{"formula": "HgGa2S4", "sg": "Ama2", "xc": "DFT-PBEsol", "conduction-band effective mass [m0]": 0.21}
{"formula": "PdSn", "sg": "P63/mmc", "xc": "DFT (r2SCAN)", "frequency of the lowest Γ-point optical mode (negative values denote imaginary frequencies) [1/cm]": 105.1}
{"formula": "AuO2", "sg": "Cmcm", "case": "+3% (001) biaxial strain", "xc": "PBE+D3(BJ)", "remark": "doubtful", "lattice parameter a [Å]": 3.175, "lattice constant b [Å]": 10.92, "lattice constant c [Å]": 4.867, "⟨dNN⟩ [Å]": 2.038, "shortest Au–neighbor distance in the first coordination shell [Å]": 2.038, "distance from Au to its farthest first-shell neighbor [Å]": 2.038}
{"formula": "GaAlP2", "sg": "P2/m", "xc": "DFT-PBEsol", "formation energy [eV per atom]": -0.3}